DFT results

Task: estimate the HSEsol result for the tetragonal Ga4Rh5Fe (110) surface (No. 123) (4.2 Å film) (remark: doubtful).
Answer: spin polarization around the Fermi energy -24.89 %

Task: estimate the GGA-PBEsol result for the (010) surface of FeCo5 (Cmmm) (15.8 Å film) (remark: doubtful).
Answer: spin polarization around the Fermi energy -65.21 %

Task: estimate the GGA-PBEsol result for the tetragonal Cu2Ni3Co (110) surface (No. 99) (7.0 Å film) (remark: doubtful).
Answer: spin polarization around the Fermi energy -63.97 %

Task: estimate the r²SCAN result for Sn-site Pb (PbSn) in orthorhombic SnZnMnO4 (No. 74) (1 in 4) (remark: doubtful: the cell may not be fully relaxed).
Answer: spin polarization around the Fermi energy 1.47 %, total magnetization of the cell 0.165 μB and max. atomic spin moment ms 4.119 μB

Q: What does HSE give for Ni-site Fe (FeNi) in cubic CdNi4Yb (No. 216) (1 in 16)?
A: The spin polarization around the Fermi energy is -38.61 % and the max. atomic spin moment ms is 3.262 μB.

Task: estimate the GGA-PBEsol result for Ru-site Fe (FeRu) (site 4 of 4) in hexagonal CoRu7 (No. 187) (3.57% Fe).
Answer: spin polarization around the Fermi energy -1.08 % and max. atomic spin moment ms 1.532 μB

Q: What does r²SCAN give for Li2OsCl6 (R-3)?
A: The spin polarization around the Fermi energy is -99.37 % and the max. atomic spin moment ms is 1.310 μB.

Q: What does r²SCAN give for neutral Pd on the Au site (PdAu) (site 1 of 2) in tetragonal Au3Pd12Mn (No. 123) (32-atom cell) (remark: doubtful)?
A: The spin polarization around the Fermi energy is -18.21 % and the total magnetization of the cell is 14.55 μB.

Q: What does r²SCAN+rVV10 give for Ni-site Al (AlNi) in rhombohedral NiLaO3 (1 in 8)?
A: The spin polarization around the Fermi energy is 93.48 %, the total magnetization of the cell is 7 μB and the max. atomic spin moment ms is 1.198 μB.

Q: What does GGA-PBEsol give for W-site Mo (MoW) in tetragonal WK2Cl4Br2 (No. 87) (1 in 4)?
A: The spin polarization around the Fermi energy is 97.00 %, the total magnetization of the cell is 8 μB and the max. atomic spin moment ms is 1.842 μB.

Task: estimate the GGA-PBEsol result for neutral Ge on the Co site (GeCo) in cubic CoRuTiGe (No. 216) (32-atom cell) (remark: doubtful: the cells may be in different spin or electronic states, so their differences needn't come from the stated change).
Answer: spin polarization around the Fermi energy 32.93 % and total magnetization of the cell 6.996 μB

Q: What does GGA-PBEsol give for In substituting for Zn in EuZn2Sb2 (P-3m1) (under -2% of biaxial strain in the (0001) plane (on the ordered crystal's own axes), 1 in 12)?
A: The spin polarization around the Fermi energy is 85.51 %, the total magnetization of the cell is 42.22 μB and the max. atomic spin moment ms is 6.811 μB.

Task: estimate the vdW-DF2 result for a neutral indium-on-erbium antisite defect in Heusler ErPd₂In (supercell size: 32 atoms).
Answer: spin polarization around the Fermi energy -60.15 %, total magnetization of the cell 18.52 μB and max. atomic spin moment ms 2.590 μB

Q: What does HSE give for Fe substituting for Sn in alpha-Sn (Fd-3m) (3.12% Fe) (remark: doubtful)?
A: The spin polarization around the Fermi energy is 34.59 % and the total magnetization of the cell is 4.846 μB.

Task: estimate the r²SCAN result for Ta substituting for Mn in L12 MnPt3 (Pm-3m) (1 in 8).
Answer: spin polarization around the Fermi energy 15.84 %, total magnetization of the cell 31.78 μB and max. atomic spin moment ms 4.186 μB

Q: What does GGA-PBEsol give for a neutral Co-on-Yb antisite in YbCo2 (Fd-3m) (24-atom cell)?
A: The spin polarization around the Fermi energy is -63.26 % and the max. atomic spin moment ms is 1.814 μB.

Q: What does HSE06+D3(BJ) give for a two-dimensional crystal of monoclinic Pt2VS4Te2 (No. 12) (2 layers) (remark: doubtful)?
A: The spin polarization around the Fermi energy is 71.85 %.

Task: estimate the rMS-RPBEl result for the neutral Mg vacancy (VMg) (site 1 of 2) in cubic TiMg7H16 (No. 225) (24-atom cell) (remark: doubtful).
Answer: spin polarization around the Fermi energy 53.65 %

Q: What does OFR2 give for Co2FeSi (Fm-3m) (remark: doubtful)?
A: The spin polarization around the Fermi energy is -63.28 %.

Q: What does GGA-PBEsol give for the neutral Cm vacancy (VCm) in cubic CmPd3 (No. 221) (32-atom cell)?
A: The spin polarization around the Fermi energy is 1.27 %, the total magnetization of the cell is 7.064 μB and the max. atomic spin moment ms is 6.612 μB.

Q: What does r²SCAN give for a neutral Tl interstitial (Tl(i)) in monoclinic FeTlS2 (No. 12) (32-atom cell)?
A: The spin polarization around the Fermi energy is 81.75 %, the total magnetization of the cell is 25 μB and the max. atomic spin moment ms is 2.779 μB.

Task: estimate the r²SCAN result for the cubic Ga2Ti6C (111) surface (No. 225) (14.0 Å film) (remark: doubtful).
Answer: spin polarization around the Fermi energy -25.48 %

Task: estimate the rVV10 result for V2WMoTe8 (Pmm2) (remark: doubtful: the average over energy may be far from the value at the Fermi level itself, and can even change the other way).
Answer: spin polarization around the Fermi energy -18.00 %

Q: What does HSE give for neutral Fe on the Ge site (FeGe) in tetragonal Fe2La2GeSi (No. 99) (24-atom cell)?
A: The spin polarization around the Fermi energy is -42.54 % and the max. atomic spin moment ms is 3.112 μB.

Task: estimate the HSEsol result for the (110) surface of Fe3Pd5 (P4/mmm) (5.7 Å film) (remark: doubtful).
Answer: spin polarization around the Fermi energy -38.52 %

Task: estimate the optB86b-vdW result for the orthorhombic Sn6Au2Mn (001) surface (No. 71) (14.3 Å film).
Answer: spin polarization around the Fermi energy -27.74 % and max. atomic spin moment ms 2.365 μB

Task: estimate the BLYP result for the (110) surface of MgMnAu2 (P4/mmm) (6.8 Å film) (remark: doubtful).
Answer: spin polarization around the Fermi energy -39.76 %

Q: What does r²SCAN give for monoclinic Pd12Rh2Co (No. 12) (remark: doubtful)?
A: The spin polarization around the Fermi energy is -33.82 %.

Task: estimate the r²SCAN+rVV10 result for the orthorhombic GaNiAg2F8 (010) surface (No. 65) (3.7 Å film) (remark: doubtful).
Answer: spin polarization around the Fermi energy 50.49 %

Q: What does HSE03 give for the tetragonal Al4CuCo2Ru (100) surface (No. 139) (3.9 Å film)?
A: The spin polarization around the Fermi energy is 22.15 % and the max. atomic spin moment ms is 1.810 μB.

Task: estimate the r²SCAN result for orthorhombic Co6PdPt5 (No. 71).
Answer: spin polarization around the Fermi energy -63.16 % and max. atomic spin moment ms 2.184 μB

Task: estimate the r²SCAN result for the orthorhombic Ni4Pt3Fe (010) surface (No. 71) (5.6 Å film) (remark: doubtful).
Answer: spin polarization around the Fermi energy -76.38 %